HSE03 run on Ga5AlN4P2 (R3), B substituting for Ga (next to 4 N), 1 in 10 finished: calculated largest gap near EF = 1.365 eV, calculated HOMO-LUMO gap = 1.365 eV
PBEsol run on alpha-TeO2 (P41212), W substituting for Te, 1 in 8 finished: M_tot per cell = 2 μ_B
PET-MAD-S 1.6 (machine-learned potential) run on (100) AlTi₃ surface (#139), 5.9 Å film finished: surface energy γ = 2.05 J m-2
PET-OMat-S (machine-learned potential) run on Au₄PtY₅ (#123) finished: volume = 23.0 A^3/atom
PBEsol run on Mg₂K₂Si₂O₇ (#162), neutral magnesium vacancy (VMg), 39-atom cell finished: calculated largest gap near EF = 4.933 eV, calculated HOMO-LUMO gap = 0.000 eV
PET-OMat-S (machine-learned potential) run on LiCuIn4AsPS4 (Pmn21) finished: E_f = -0.54 eV/atom
r2SCAN run on AgCu2AuSn2 (Cmcm) finished: density of states N(E) averaged over approximately EF ± 0.4 eV = 0.304 states/eV per atom
r2SCAN run on (101̄1) Zr₂Mg surface (#12), 5.5 Å film finished: density of states N(E) averaged over approximately EF ± 0.2 eV = 0.864 states/eV per atom